Computed values

OH-terminated amorphous InGaZnO4 (6.9 OH nm⁻²), Zr atom (in C6H16N2Zr; bonded to 2 N, and to 2 O of the surface) of the adsorbed product of the step O-H* + O-Zr(NEtMe)3* → (O)2Zr(NEtMe)2* + HNEtMe (earlier: Zr(NEtMe)4 binds at O-H and loses NEtMe as HNEtMe), θ = 0.86 nm⁻² by HSE06 ΔSCF on r²SCAN+rVV10 geometries (remark: not checked against measurements; one small patch, and a learned potential made the glass; the surface is metastable, as it has a lower form; the product may have lower forms; less sure for a transition metal in a compound) -> core-level Zr 3d5/2 binding-energy shift (relative to Zr bonded to 4 N in gaseous Zr(NEtMe)4) 0.11 eV
bare m-ZrO2(-111) surface, surface Zr atom (bonded to 6 O, and to F of the adsorbate; 1.1 Å below the adsorbate-free surface's top heavy atom) beside intact adsorbed XeF2, θ = 0.75 nm⁻² by HSE06 ΔSCF on r²SCAN+rVV10 geometries (remark: its lab check passed, but had no case like this; at best metastable, as a reacted form is lower; less sure for a transition metal in a compound) -> Zr 3d5/2 relative binding energy (substrate line set to zero) 0.34 eV